Calculations on a Mg adatom on Pt(100) with transition-state theory on r²SCAN+rVV10 (remark: this method missed its lab check on barriers) yield a rate constant k_hop(25 °C) per path, easiest direction of 0.17 s⁻¹, a rate constant k_hop(100 °C) per path, easiest direction of 88 s⁻¹, a rate constant k_hop(250 °C) per path, easiest direction of 110000 s⁻¹ and a rate constant k_hop(400 °C) per path, easiest direction of 5.7e+06 s⁻¹.